triclinic KNa13LaTcSi4O20 (space group P1, No. 1)
functional: G0W0@HSE06
difference between the lowest direct and fundamental band gaps (E_dir − E_g) from G₀W₀ on top of HSE06: 0.00 eV

chalcopyrite BeSiAs2
functional: G0W0@HSE06
difference between the lowest direct and fundamental band gaps (E_dir − E_g) from G₀W₀ on top of HSE06: 0.02 eV